Al₂Cu (No. 71) was studied in PBEsol, where its a-axis lattice constant equals 2.802 Å, its length of lattice vector b equals 3.760 Å and its lattice constant c equals 8.139 Å.